Computed values

1. ordered Pb₃CdTe₀.₅S₀.₅Se₃ (No. 107): rSCAN (remark: doubtful: it includes the strain energy of another functional's geometry) ΔE_mix vs. P4mm Pb₃CdSSe₃ and P4mm Pb₃CdTeSe₃ 5.328 meV atom⁻¹